Computed values

crystal, symmetry, method, result
Ba3Pd4In7, C2/m, DFT-r2SCAN, DOS at E_F 0.44 per eV per atom
LaMg2Bi2, Cmcm, r²SCAN+rVV10, DOS at E_F 0.29 per eV per atom
Mg14NiBi, P-6m2, DFT-r2SCAN, minimum magnesium–nickel bond distance d_min 2.94 Å; Mg–Mg nearest-neighbor distance 2.98 Å; minimum magnesium–bismuth bond distance d_min 3.14 Å
Mg3Pd3AgZn2, "P-62m, hexagonal", DFT-r2SCAN, average Bader charge of Mg 1.57 e; average Bader charge of Pd -1.13 e; average Bader charge of Ag -1.19 e; average Bader charge of Zn -0.07 e
Sr2TaNb4O9, "P4/mmm, tetragonal", DFT-r2SCAN, real part of the dielectric constant at a wavelength of 633 nm 4.0; ε_2 at 633 nm 7.4
LiTlMnCl4, "P21/m, monoclinic", r²SCAN+U+rVV10 shifted to the HSE06 gap, threshold energy for direct absorption of 1 per micrometer 5.13 eV; calculated E_onset − E_g 0.13 eV; threshold energy for direct absorption of 10 per micrometer 5.51 eV; coefficient of direct absorption for 589 nm light 0.00 per μm; maximum theoretical PV efficiency for a 0.5-micrometer-thick absorber (direct absorption only) 0.0 %
YZn2, "Fd-3m, cubic", DFT-r2SCAN, CIELAB lightness L* 83; a* -3; b* 18; C*_ab 18
PuCI, "C2/m, monoclinic", r²SCAN+rVV10, C–C nearest-neighbor distance 1.34 Å; minimum plutonium–carbon bond distance d_min 2.35 Å; minimum plutonium–iodine bond distance d_min 3.12 Å
Sc5Rh4Si10, "P4/mbm, tetragonal", DFT-r2SCAN, modulus of elasticity in shear 63.5 GPa; Young's modulus E 165 GPa; Poisson ratio (ν) 0.30; density 4.95 g/cm³; bulk modulus of elasticity 139 GPa; A_U 0.46
KLaCdBr6, "P-31c, trigonal", r²SCAN+rVV10, VBM-referenced center of mass of the occupied Cd 4d partial DOS -6.71 eV; bromine 4p occupation number per atom 5.5; VBM-referenced center of mass of the occupied Br 4p partial DOS -0.91 eV
NbMnFeSn, "F-43m, cubic", DFT-r2SCAN, CIELAB lightness L* 75; a* 5; b* -2; C*_ab 6
MgNi6P4, P-6m2, DFT-r2SCAN, width of the hyperbolic region 0.00 eV; absorptive part ε_2 of the interband dielectric function averaged from 800 to 2500 nm 44